cubic RhZrBa2O6 in Fm-3m, #225 | r2SCAN meta-GGA | cell parameter a: 8.188 Å
tetragonal Rh2CaGe2 in I4/mmm, #139, neutral interstitial Ge, 25-atom cell, chemical potentials of the pure elements | AM05 (remark: doubtful: it includes the strain energy of another functional's geometry) | ΔEf: 3.19 eV
CdHg2Te3 in P3m1, neutral Cd vacancy (site 1 of 2), 36-atom cell, from the pure elements | MACE-MPA-0 (machine-learned potential) | ΔEf: 1.56 eV
triclinic Sn3Pb4S2Te5 in P1, #1, Li on the Sn site (next to 3 S and 3 Te), 1 in every 6 substituted | r2SCAN meta-GGA | substitutional energy: -1.20 eV
InGaAsSb in P4mm, (110) surface, 8.1 Å film | DFT (PBEsol) | DOS within ~0.2 eV of EF: 0.201 states/eV per atom
orthorhombic GaPt7Ca2P3 in F222, #22 | r2SCAN+SOC | DOS within ~0.4 eV of EF: 0.316 states/eV per atom
orthorhombic LuYLa2O4Te2 in Amm2, #38 | r2SCAN meta-GGA | effective mass of electrons: 3.66 m_0
orthorhombic vanadium monoselenide in Cmcm, #63, Mo on the vanadium site, 1 in every 16 substituted | DFT-LDA | cell spin magnetic moment: 1.003 Bohr magnetons | highest spin magnetic moment among all atomic sites: 2.101 Bohr magnetons